- cubic HfN (Fm-3m, #225), He interstitial, under 1 bar of He, if no compound forms: r²SCAN+rVV10 on rescaled r²SCAN geometries (remark: not checked against measurements) log₁₀ solubility of He (He/host atomic ratio) at 100 °C -66.2, log₁₀ solubility of He (He/host atomic ratio) at 400 °C -39.6, log₁₀ solubility of He (He/host atomic ratio) at 800 °C -27.3
- tetragonal Ti2N (P42/mnm, #136), He interstitial, under 1 bar of He, if no compound forms: PBEsol on rescaled r²SCAN geometries (remark: not checked against measurements) log₁₀ solubility of He (He/host atomic ratio) at 100 °C -45.4, log₁₀ solubility of He (He/host atomic ratio) at 400 °C -27.7, log₁₀ solubility of He (He/host atomic ratio) at 800 °C -19.5